First-principles data

| formula | symmetry | system | functional | density of states within about 0.2 eV of the Fermi energy [states/eV per atom] |
|---|---|---|---|---|
| tetragonal LaRuNAs(100) | P4/nmm | 6.1 Å slab | r2SCAN+SOC | 0.480 |